[HSE06] tetragonal GdIr4LuTi4 in #123, 1 + 1 superlattice (remark: doubtful: it includes the strain energy of another functional's geometry): enthalpy of formation = -0.92 eV atom⁻¹